Computed values

We ran r2SCAN on AmAu4 (I4/mmm) and found that its Au–Au nearest-neighbor distance is 2.66 Å and its shortest Am–Au bond length is 3.13 Å. When Sr2NH (R-3m) is calculated with GW (G0W0@r2SCAN), the computed smallest valence-to-conduction band separation at the same k-point is 2.98 eV, the quasiparticle renormalization factor Z at the VBM is 0.71, the QP renormalization factor Z_CBM is 0.80, the computed band gap with SOC is 2.98 eV and the computed min. direct gap (incl. SOC) is 2.98 eV. When La4Y15Sc (P4/mmm) is calculated with r2SCAN, the n(La 5d) per atom summed over filled states is 2.6, the occupied La 5d band center relative to the Fermi level is -1.07 eV, the n(La 4f) per atom summed over filled states is 0.1, the occupied La 4f band center relative to the Fermi level is -0.62 eV, the n(Y 4d) per atom summed over filled states is 2.0 and the occupied Y 4d band center relative to the Fermi level is -0.95 eV. We ran r2SCAN on Mg8Ga2Sn (C2/m) and found that its unscreened Drude plasma frequency ħω_p is 5.33 eV, its minimum unscreened ħω_p over polarizations is 5.19 eV, its lowest plasmon excitation energy is 12.25 eV, its plasmonic quality factor −ε1/ε2 at 633 nm is 0.41, its solar absorptance of an opaque sample is 29 % and its T_vis of a 10 nm film is 10 %. We ran HSE06 on AgPdO2 (P2/m) and found that its computed smallest valence-to-conduction band separation at the same k-point is 1.80 eV and its computed band gap with SOC is 1.24 eV. We ran r2SCAN on Ca4In2N (I4_1/amd) and found that its shortest Ca–N bond length is 2.35 Å and its In–In nearest-neighbor distance is 3.17 Å. When RbBaInP2 (C2/m) is calculated with r2SCAN+rVV10, the splitting of the top two valence bands is 0.06 eV. When Y2RhAu3Al4 (P-4m2) is calculated with r2SCAN, the perceptual lightness L* is 75, the a* (CIELAB colour) is 4, the CIE 1976 b* coordinate is 5 and the C*ab is 6. When Mg2PtIrO8 (Cmmm) is calculated with HSE06, the computed bandgap is 0.07 eV. When Mg3Cu8Sn (R3m) is calculated with r2SCAN, the Cu–Cu nearest-neighbor distance is 2.45 Å, the shortest Mg–Cu bond length is 2.86 Å and the shortest Cu–Sn bond length is 2.89 Å. When RbGe3NbO9 (P-6c2) is calculated with r2SCAN, the rubidium electric field gradient (Vzz) is 4.43 ×10²¹ V/m², the electric field gradient asymmetry η at the rubidium nucleus is 0.00, the Rb NQCC (absolute value) is 14.3 MHz, the highest NQR transition frequency for Rb is 7.14 MHz, the germanium electric field gradient (Vzz) is 5.13 ×10²¹ V/m² and the electric field gradient asymmetry η at the germanium nucleus is 0.38. When SnGeMoO6 (P4_2nm) is calculated with r2SCAN, the magnetization M is 0.00 μ_B/atom. We ran r2SCAN on TiPd12Cu3 (P4/mmm) and found that its imaginary part of the dielectric constant due to interband transitions at 0.5 eV is 101, its imaginary part of the dielectric constant due to interband transitions at 0.75 eV is 102, its imaginary part of the dielectric constant due to interband transitions at 1 eV is 54, its imaginary part of the dielectric constant due to interband transitions at 1.25 eV is 38, its imaginary part of the dielectric constant due to interband transitions at 1.5 eV is 31 and its imaginary part of the dielectric constant due to interband transitions at 2 eV is 21. When ordered Sr0.25Ca0.75Mg2 (R3m) is calculated with r2SCAN, the E_f is -0.12 eV atom⁻¹. We ran r2SCAN+rVV10 on C7H14ClN10O6Sm (P-1) (remark: 4f levels left out) and found that its linear pressure coefficient of Eg is -80.6 meV/GPa, its computed band gap volume deformation potential is 1.95 eV, its computed direct-gap volume deformation potential aV is 1.95 eV and its hydrostatic bulk modulus is 24.2 GPa. We ran r2SCAN on Mn3B4 (Immm) and found that its plasma frequency ωp is 3.88 eV, its rms Fermi velocity ⟨v_F²⟩^(1/2) is 4.29 ×10⁵ m/s, its resistivity–mean free path product (ρλ) is 14.7 ×10⁻¹⁶ Ω m², its minimum plasma frequency is 3.07 eV, its largest principal plasma frequency is 4.33 eV and its figure of merit ρλ along the optimal transport axis is 12.0 ×10⁻¹⁶ Ω m².